First-principles data

[HSE06 on r²SCAN geometries] amorphous In-Ga-Zn-O (In:Ga:Zn = 3:1:2), In atom (neighbours O at 2.05, 2.14 and 2.15 Å; H at 1.80 and 2.18 Å; nearest metal Zn at 3.25 Å; 1.8 Å from the defect) at an O vacancy holding two H (charge 0; as two H on metals; the missing O was bonded to 2 In and 1 Ga; nearest metals In at 1.8 Å, Ga at 2.1 Å, In at 2.4 Å, Ga at 3.1 Å and Zn at 3.4 Å) (remark: such values missed their lab check, which had only other elements; a learned potential made the glass; includes a lasting rearrangement of the glass): quadrupole coupling constant C_Q of ¹¹⁵In = -244 MHz, asymmetry parameter η of the electric field gradient tensor = 0.45
[r²SCAN] amorphous InGaZnO4 generated with a cooling rate of 3 K/ps, Ga atom (bonded to 5 O; 3.11 Å from the defect) at an O vacancy (charge +2; the missing O was bonded to 3 In and 1 Zn; nearest metals In at 2.2 Å, In at 2.3 Å, In at 2.6 Å, Zn at 2.7 Å and Ga at 3.1 Å) (remark: such values missed their lab check; a learned potential made the glass): ⁷¹Ga QCC (C_Q) = 20.3 MHz, asymmetry parameter η of the electric field gradient tensor = 0.16